DFT results

Calculations on WTa6Ge7 [No. 12] with PBEsol yield an E_form of 0.00 eV atom⁻¹.
Calculations on delta′-niobium nitride [No. 194] (starting from the NiAs-type structure) with PBE yield an E_form of -1.01 eV atom⁻¹. In experiments on NbN (phase not stated), the formation enthalpy is -59 kcal/mol (298 K).
Calculations on B2NSb [No. 156] with PBEsol (remark: doubtful: it includes the strain energy of another functional's geometry) yield an E_form of 0.71 eV atom⁻¹.
Calculations on SnTiPbBaO6 [No. 40] with LAK (remark: doubtful: it includes the strain energy of another functional's geometry) yield an E_form of -2.55 eV atom⁻¹.
Calculations on SbBN2 [No. 187] with r2SCAN (remark: doubtful: it includes the strain energy of another functional's geometry) yield an E_form of 1.46 eV atom⁻¹.
Calculations on In3P2Sb [No. 156] with r2SCAN+rVV10 (remark: doubtful: it includes the strain energy of another functional's geometry) yield an E_form of -0.24 eV atom⁻¹.
With PBE, we obtain for TiPtSi2 [No. 31] an E_form of -0.61 eV atom⁻¹.
With PBEsol, we obtain for lithium metasilicate [No. 36] (remark: doubtful: it includes the strain energy of another functional's geometry) an E_form of -2.61 eV atom⁻¹. In the lab, it shows a formation enthalpy of -1649.5 kJ/mol (single crystal, 298.15 K).
Calculations on Al2GaB2N5 [No. 160] with r2SCAN yield an E_form of -0.94 eV atom⁻¹.
Calculations on germanium carbide [No. 119] with PET-OMat-S (machine-learned potential) yield an E_form of 0.85 eV atom⁻¹.
Calculations on gamma′-Ni3Ti with PBEsol yield an E_form of -0.50 eV atom⁻¹. In experiments on Ni3Ti (hexagonal, P63/mmc), the formation enthalpy is -33.5 kcal/mol (298 K).
Calculations on Cr2In2K2O7 [No. 164] with PBE+U yield an E_form of -1.72 eV atom⁻¹.